rev-vdW-DF2 on r2SCAN+rVV10 geometries run on hydrogenated amorphous carbon (a-C:H, 36 at.% H, C96H54 cell), one NO molecule, one simulation cell's bottleneck, ring of 17 C atoms, centered 1.46 Å from the closest atom of the pristine glass, closest contact N···H = 1.98 Å (remark: not checked against measurements; the glass is a bond-switching model; the search can miss sites where the gas takes an electron or reacts; a lower path may be missing) finished: permeation barrier (highest point on the lowest-barrier path through the glass, relative to the free gas) = 1.39 eV, percolation barrier for diffusion through the glass, measured from the deepest site = 1.68 eV